DFT results

[DFT-LDA] Mg3O4Zn [Pmmm]: computed energy gap = 3.00 eV
[GGA-PBEsol] AgAu2LaZn2 [P-3m1], constrained to the SrAu2AgZn2 lattice: computed energy gap = 0.00 eV